{"formula": "amorphous In-Ga-Zn oxide (In:Ga:Zn = 3:1:2)", "case": "O atom (bonded to 1 Ga and 3 Zn at 1.89 to 2.11 Å), defect-free, quenched sample 6", "xc": "LAK on r2SCAN geometries", "remark": "such values missed their lab check; a learned potential made the glass", "C_Q(¹⁷O) [MHz]": -1.84}
{"formula": "amorphous InGaZnO4 of low density (5.53 g/cm³)", "case": "O atom (bonded to 2 In and 1 Ga; to 2 In and 2 Ga without the defect; 3.15 Å from the defect) at interstitial H (charge +1; as a hydroxyl; nearest metals Zn at 2.5 Å, Ga at 2.5 Å, Zn at 2.5 Å, Ga at 2.7 Å and Zn at 3.0 Å)", "xc": "LAK on r2SCAN geometries", "remark": "such values missed their lab check; a learned potential made the glass", "C_Q(¹⁷O) [MHz]": 3.53}
{"formula": "Ga2O3 (amorphous)", "case": "O atom (bonded to 3 Ga; 3.04 Å from the defect) at an O vacancy holding one H (charge +1; as H on metal; the missing O was bonded to 3 Ga; nearest metals Ga at 1.8 Å, Ga at 1.9 Å, Ga at 2.4 Å, Ga at 3.3 Å and Ga at 3.6 Å)", "xc": "r2SCAN", "remark": "such values missed their lab check; a learned potential made the glass", "C_Q(¹⁷O) [MHz]": 6.18, "quadrupolar asymmetry parameter ηQ": 0.43}
{"formula": "amorphous indium gallium zinc oxide with an atomic ratio of In:Ga:Zn = 3:1:1", "case": "O atom (bonded to 3 In; 3.96 Å from the defect) at an O vacancy (charge +2; the missing O was bonded to 2 In and 1 Ga; nearest metals Ga at 1.9 Å, In at 2.2 Å, In at 2.2 Å, In at 3.4 Å and In at 3.8 Å)", "xc": "HSE06 on r2SCAN geometries", "remark": "such values missed their lab check; a learned potential made the glass; includes a lasting rearrangement of the glass", "C_Q(¹⁷O) [MHz]": -3.08}
{"formula": "amorphous indium gallium zinc oxide with an atomic ratio of In:Ga:Zn = 5:1:3", "case": "O atom (bonded to 3 In and 1 Ga at 1.86 to 2.44 Å), pristine structure from quench run 2", "xc": "r2SCAN with semicore states", "remark": "such values missed their lab check; a learned potential made the glass; the sign means little, as η is near 1", "C_Q(¹⁷O) [MHz]": 3.04}
{"formula": "amorphous indium gallium zinc oxide with an atomic ratio of In:Ga:Zn = 4:1:1", "case": "O atom (bonded to 3 In and 1 Ga; 2.61 Å from the defect) at an O vacancy holding two H (charge +2; as one H on metal and a hydroxyl; the missing O was bonded to 3 In and 1 Zn; nearest metals Zn at 1.9 Å, In at 2.1 Å, In at 2.2 Å, In at 2.4 Å and In at 3.6 Å)", "xc": "LAK on r2SCAN geometries", "remark": "such values missed their lab check; a learned potential made the glass", "C_Q(¹⁷O) [MHz]": 2.70}
{"formula": "amorphous indium gallium zinc oxide with an atomic ratio of In:Ga:Zn = 4:2:3", "case": "O atom (bonded to 1 In, 1 Ga and 1 Zn; 2.55 Å from the defect) at an O vacancy (charge +2; the missing O was bonded to 1 In, 1 Ga and 1 Zn; nearest metals Zn at 2.0 Å, Ga at 2.5 Å, In at 2.5 Å, Zn at 3.2 Å and Ga at 3.6 Å)", "xc": "LAK on r2SCAN geometries", "remark": "such values missed their lab check; a learned potential made the glass", "C_Q(¹⁷O) [MHz]": 5.00}
{"formula": "a-InGaO (In:Ga = 1:2)", "case": "O atom (bonded to 3 Ga; 3.47 Å from the defect) at an O vacancy holding two H (charge +2; as one H on metal and a hydroxyl; the missing O was bonded to 4 Ga; nearest metals Ga at 1.8 Å, Ga at 2.0 Å, Ga at 2.2 Å, Ga at 2.2 Å and Ga at 3.3 Å)", "xc": "r2SCAN", "remark": "such values missed their lab check; a learned potential made the glass", "C_Q(¹⁷O) [MHz]": 5.85, "quadrupolar asymmetry parameter ηQ": 0.40}
{"formula": "amorphous indium gallium zinc oxide with an atomic ratio of In:Ga:Zn = 2:2:1", "case": "O atom (neighbours Ga at 1.82 Å (which has 4 O), Ga at 1.86 Å (4 O), In at 2.16 Å (4 O); 2.82 Å from the defect) at interstitial H (charge -1; as H on metal; nearest metals In at 1.7 Å, Ga at 2.5 Å, Ga at 2.6 Å, Zn at 3.2 Å and Ga at 3.3 Å)", "xc": "HSE06 on r2SCAN geometries", "remark": "such values missed their lab check; a learned potential made the glass; usually not the lowest form at this charge; includes a lasting rearrangement of the glass", "C_Q(¹⁷O) [MHz]": 5.91, "quadrupolar asymmetry parameter ηQ": 0.41}
{"formula": "amorphous indium gallium zinc oxide with an atomic ratio of In:Ga:Zn = 10:1:1", "case": "O atom (bonded to 3 In at 2.03 to 2.16 Å), pristine structure from quench run 2", "xc": "HSE06 on r2SCAN geometries", "remark": "such values missed their lab check; a learned potential made the glass", "C_Q(¹⁷O) [MHz]": 5.47}
{"formula": "In2O3 (amorphous)", "case": "O atom (bonded to 4 In; 3.00 Å from the defect) at an O vacancy (charge 0; the missing O was bonded to 3 In; nearest metals In at 1.5 Å, In at 1.8 Å, In at 3.0 Å, In at 3.6 Å and In at 3.7 Å)", "xc": "r2SCAN", "remark": "such values missed their lab check; a learned potential made the glass", "C_Q(¹⁷O) [MHz]": -2.71, "quadrupolar asymmetry parameter ηQ": 0.32}
{"formula": "a-InZnO (In:Zn = 1:5)", "case": "O atom (bonded to 2 In and 2 Zn; 3.08 Å from the defect) at interstitial H (charge -1; as H on metal; nearest metals Zn at 1.7 Å, Zn at 1.7 Å, In at 2.7 Å, In at 3.0 Å and Zn at 3.0 Å)", "xc": "HSE06 on r2SCAN geometries", "remark": "such values missed their lab check; a learned potential made the glass; usually not the lowest form at this charge", "C_Q(¹⁷O) [MHz]": 3.69}
{"formula": "amorphous indium gallium zinc oxide with an atomic ratio of In:Ga:Zn = 2:1:3", "case": "O atom (bonded to 1 In and 3 Zn; 3.94 Å from the defect) at interstitial H (charge -1; as a hydroxyl; nearest metals Zn at 2.3 Å, Zn at 2.4 Å, Zn at 2.5 Å, In at 2.5 Å and Zn at 2.7 Å)", "xc": "HSE06 on r2SCAN geometries", "remark": "such values missed their lab check; a learned potential made the glass; it may ionize in a larger cell; metals trap two of the electrons, and in HSE06 such forms are almost never as stable as charge +1; includes a lasting rearrangement of the glass", "C_Q(¹⁷O) [MHz]": 2.64}
{"formula": "a-InGaO (In:Ga = 1:5)", "case": "O atom (bonded to 1 In and 2 Ga; 2.97 Å from the defect) at interstitial H (charge +1; as a hydroxyl; nearest metals Ga at 2.4 Å, Ga at 2.5 Å, In at 2.5 Å, Ga at 2.8 Å and Ga at 2.9 Å)", "xc": "HSE06 on r2SCAN geometries", "remark": "such values missed their lab check; a learned potential made the glass", "C_Q(¹⁷O) [MHz]": 5.16}
{"formula": "amorphous indium gallium zinc oxide with an atomic ratio of In:Ga:Zn = 5:1:6", "case": "O atom (bonded to 3 In and 1 Zn; 3.18 Å from the defect) at an O vacancy (charge +2; the missing O was bonded to 1 In and 3 Zn; nearest metals Zn at 2.0 Å, In at 2.3 Å, Zn at 2.4 Å, Zn at 2.5 Å and In at 3.6 Å)", "xc": "HSE06 on r2SCAN geometries", "remark": "such values missed their lab check; a learned potential made the glass", "C_Q(¹⁷O) [MHz]": 2.76}
{"formula": "a-GaZnO (Ga:Zn = 1:2)", "case": "O atom (bonded to 2 Ga and 2 Zn; 3.55 Å from the defect) at an O vacancy (charge 0; the missing O was bonded to 1 Ga and 3 Zn; nearest metals Zn at 1.5 Å, Ga at 1.7 Å, Zn at 2.0 Å, Zn at 3.1 Å and Zn at 3.2 Å)", "xc": "r2SCAN", "remark": "such values missed their lab check; a learned potential made the glass", "C_Q(¹⁷O) [MHz]": 2.43, "quadrupolar asymmetry parameter ηQ": 0.78}
{"formula": "amorphous indium gallium zinc oxide with an atomic ratio of In:Ga:Zn = 2:1:1", "case": "O atom (bonded to 3 In; 3.10 Å from the defect) at an O vacancy (charge +2; the missing O was bonded to 2 In and 1 Zn; nearest metals In at 2.5 Å, In at 2.5 Å, Zn at 2.6 Å, Ga at 2.7 Å and Ga at 3.4 Å)", "xc": "HSE06 on r2SCAN geometries", "remark": "such values missed their lab check; a learned potential made the glass", "C_Q(¹⁷O) [MHz]": 4.91}
{"formula": "a-InZnO (In:Zn = 1:2)", "case": "O atom (bonded to 3 In and 1 Zn; 2.65 Å from the defect) at an O vacancy holding one H (charge +1; as H on metal; the missing O was bonded to 1 In and 2 Zn; nearest metals Zn at 1.9 Å, In at 2.0 Å, Zn at 2.0 Å, In at 3.2 Å and Zn at 3.3 Å)", "xc": "r2SCAN", "remark": "such values missed their lab check; a learned potential made the glass", "C_Q(¹⁷O) [MHz]": 2.75, "quadrupolar asymmetry parameter ηQ": 0.33}
{"formula": "amorphous indium gallium zinc oxide with an atomic ratio of In:Ga:Zn = 1:3:2", "case": "O atom (bonded to 2 In and 2 Zn; 2.98 Å from the defect) at interstitial H (charge -1; as H on metal; nearest metals Zn at 1.7 Å, Zn at 2.1 Å, Ga at 2.5 Å, In at 3.2 Å and Zn at 3.4 Å)", "xc": "LAK on r2SCAN geometries", "remark": "such values missed their lab check; a learned potential made the glass; usually not the lowest form at this charge", "C_Q(¹⁷O) [MHz]": -2.29}
{"formula": "amorphous indium gallium zinc oxide with an atomic ratio of In:Ga:Zn = 2:1:2", "case": "O atom (neighbours In at 2.13 Å (which has 5 O), In at 2.20 Å (6 O), In at 2.22 Å (5 O), In at 2.52 Å (6 O); 2.34 Å from the defect) at an O vacancy (charge +2; the missing O was bonded to 3 In and 1 Zn; nearest metals In at 2.1 Å, Zn at 2.1 Å, In at 2.3 Å, In at 2.7 Å and In at 3.3 Å)", "xc": "HSE06 on r2SCAN geometries", "remark": "such values missed their lab check; a learned potential made the glass", "C_Q(¹⁷O) [MHz]": 4.29, "quadrupolar asymmetry parameter ηQ": 0.37}
{"formula": "a-GaZnO (Ga:Zn = 2:1)", "case": "O atom (bonded to 2 Ga and 1 Zn; 3.04 Å from the defect) at interstitial H (charge -1; as H on metal; nearest metals Ga at 1.6 Å, Zn at 1.8 Å, Ga at 2.9 Å, Ga at 3.2 Å and Zn at 3.2 Å)", "xc": "r2SCAN", "remark": "such values missed their lab check; a learned potential made the glass; usually not the lowest form at this charge; includes a lasting rearrangement of the glass", "C_Q(¹⁷O) [MHz]": 4.98, "quadrupolar asymmetry parameter ηQ": 0.60}
{"formula": "amorphous indium gallium zinc oxide with an atomic ratio of In:Ga:Zn = 1:1:4", "case": "O atom (bonded to 1 In and 3 Zn; 2.98 Å from the defect) at an O vacancy (charge +2; the missing O was bonded to 4 Zn; nearest metals Zn at 2.0 Å, Zn at 2.1 Å, Zn at 2.2 Å, Zn at 2.8 Å and Zn at 3.3 Å)", "xc": "r2SCAN", "remark": "such values missed their lab check; a learned potential made the glass", "C_Q(¹⁷O) [MHz]": 2.74, "quadrupolar asymmetry parameter ηQ": 0.60}
{"formula": "amorphous indium gallium zinc oxide with an atomic ratio of In:Ga:Zn = 1:1:2", "case": "O atom (bonded to 1 In, 1 Ga and 1 Zn; 3.02 Å from the defect) at interstitial H (charge -1; as H on metal; nearest metals Zn at 1.7 Å, Zn at 1.8 Å, Ga at 2.2 Å, Zn at 2.9 Å and Zn at 3.1 Å)", "xc": "HSE06 on r2SCAN geometries", "remark": "such values missed their lab check; a learned potential made the glass; usually not the lowest form at this charge; includes a lasting rearrangement of the glass", "C_Q(¹⁷O) [MHz]": 5.50}
{"formula": "amorphous indium gallium zinc oxide with an atomic ratio of In:Ga:Zn = 1:4:1", "case": "O atom (bonded to 2 Ga and 1 Zn at 1.81 to 1.88 Å), pristine structure from quench run 1", "xc": "LAK on r2SCAN geometries", "remark": "such values missed their lab check; a learned potential made the glass", "C_Q(¹⁷O) [MHz]": 4.44}